According to DFT-LDA, a 2D sheet of rhombohedral magnesium indium selenide (R-3m, No. 166) (2 layers) has an E_vac − E_CBM of 5.19 eV.
At the GGA-PBEsol level, trigonal ScInAlN3 (P3m1, No. 156) shows a static k value of 33.8.